DFT results

Within PBEsol, a neutral O vacancy in MgO (Fm-3m) (32-atom cell, Mg-rich) is found to have a defect formation enthalpy ΔHf of 1.25 eV.